| Formula | Space group | Case | Theory | Remark | Static dielectric constant ε0 |
|---|---|---|---|---|---|
| CsZn2BO3Cl2 | R32 | - | DFT (PBEsol) | - | 5 |
| BaLaAgS3 | Cmcm | - | DFT (PBEsol) | - | 16 |
| CdCN2 | R-3m | +1.5% uniaxial strain along [11-20] | DFT (PBEsol) | - | 12 |
| NaAlAsH | P63mc | at 12 GPa | PBEsol+D3(BJ)-ATM | - | 10 |
| TiSiS4 | I41/amd | - | DFT (r2SCAN) | doubtful | 21 |
| In2Ga4AlP7 | Imm2 | - | DFT (r2SCAN) | - | 12 |
| AlBPSb | P3m1 | - | DFT (PBEsol) | doubtful | 12 |
| ordered CsTa0.5Nb0.5O3 | Imm2 | - | DFT (PBEsol) | doubtful: it relaxed to a cell whose proportions differ from the given one's by over 8% | 8 |
| ordered Rb0.5Na0.5BeP | P4mm | - | DFT (r2SCAN) | doubtful | 11 |
| ScGaZnO4 | R3m | - | DFT (r2SCAN) | - | 14 |
| ordered BaSr0.5Ca0.5BiBr | R3m | - | DFT (r2SCAN) | - | 11 |
| ordered Ga0.4Al0.6P | R3m | under 2 GPa | DFT (r2SCAN) | - | 10 |
| BaAg2TiF8 | P2/m | - | DFT (r2SCAN) | - | 10 |
| K2TeS2 | Cmc21 | - | DFT (PBEsol) | doubtful | 16 |
| AgCaCoH6 | F-43m | - | DFT (LDA) | - | 12 |
| calcium pyrovanadate | P-1 | -1.5% strain applied along the [010] axis | DFT (r2SCAN) | - | 14 |